First-principles data

amorphous oxide of Ga and Zn in the atomic ratio 1:1, O atom (bonded to 3 Ga; to 4 Ga without the defect; 3.62 Å from the defect) at interstitial H (charge -1; as a hydroxyl; nearest metals Ga at 2.3 Å, Zn at 2.5 Å, Zn at 2.8 Å, Zn at 2.9 Å and Zn at 3.0 Å) | HSE06 on r2SCAN geometries (remark: such values missed their lab check; a learned potential made the glass; metals trap two of the electrons, and in HSE06 such forms are almost never as stable as charge +1; includes a lasting rearrangement of the glass) | electric quadrupole coupling constant C_Q of the O-17 nucleus: 4.02 MHz
otherwise adsorbate-free Si(001)-(2×1), reaction Si2H5* → SiH2* + SiH3* (decomposition of an adsorbed fragment; the group's SiH3 moves to a surface Si atom that is three or more bonds from its site, and its Si atom bonds to a surface Si atom that is two bonds from its site) at the two atoms of one dimer (Si-Si2H5 and Si-H), 2.36 nm² supercell | RPBE//r2SCAN+rVV10 (remark: not checked against measurements; a state with two lone dangling bonds may have a lower, spin-polarized form; other bonds change too) | ΔE_rxn: -0.35 eV